First-principles data

Task: estimate the rev-vdW-DF2 result for the Mo(CH2CHCH2)(CO)2/Mo(321) adsorption system.
Answer: shortest adsorbate-surface Mo-Mo bond length 2.62 Å, nearest-neighbour C_ads–Mo_surf distance 2.16 Å, nearest-neighbour O_ads–Mo_surf distance 2.12 Å, largest Mo-C bond length inside the adsorbate 2.42 Å, longest carbon-carbon bond length in the adsorbate 1.50 Å and largest C-O bond length inside the adsorbate 1.41 Å